First-principles data

compound & space group & functional & result \\
\hline
Si5C3Ge2 & Cm & DFT-r2SCAN & N(E) within ~0.4 eV of E$_F$ 0.155 states/eV per atom \\
MnFe2Pd2Ni7 & Pm & DFT-PBE & N(E) within ~0.4 eV of E$_F$ 0.807 states/eV per atom; spin polarization ratio near the Fermi energy -46.27 %; highest spin moment of any atom 3.486 μ_B \\